{"compound": "WMoS₃Se", "space_group": "Imm2, orthorhombic", "system": "neutral sulfur monovacancy (VS) (site 3 of 3), 24-atom supercell, elemental reference states", "method": "r2SCAN+D3(BJ)-ATM", "E_form [eV]": 3.46}
{"compound": "Hf₃Zr₂C₂N₃", "space_group": "Cm, monoclinic", "system": "chlorine on the carbon site (ClC) (next to 3 Hf and 3 Zr), 1/6 substitution", "method": "HSE", "near-Fermi-level density of states (DOS, window half-width ≈ 0.4 eV) [states/eV per atom]": 0.226}
{"compound": "pyrochlore-type scandium pyrosilicate", "method": "GGA-PBEsol", "computed energy band gap [eV]": 3.81}
{"compound": "ordered MgSe₀.₅Te₀.₅ (110)", "space_group": "I4̄2d, tetragonal", "system": "d_slab = 13.1 Å", "method": "optB86b-vdW", "computed smallest direct gap [eV]": 2.513}